formula  space group  method  energy above the hull (EAH) [meV per atom]  atomization energy per atom [eV atom⁻¹]  crystallographic density Dx [g/cm^3]  formation enthalpy with spin-orbit coupling [eV atom⁻¹]  experiment
Tl₂Sn₂S₅ (thallium tin sulfide)  C2/c, #15  r²SCAN+rVV10  10  3.51  5.73  -0.472  density = 5.73 g/cm³ (monoclinic, calculated from X-ray cell)